Calculated properties

Tl<sub>2</sub>CaF<sub>4</sub> (I4/mmm) by r2SCAN+rVV10 => density 6.86 g/cm³, cohesive energy 4.39 eV/atom